Calculated properties

## (100)-oriented rutile germanium oxide surface, 8.9 Å film
RPBE results
remark: doubtful: it includes the strain energy of another functional's geometry
specific surface energy: 0.51 J/m2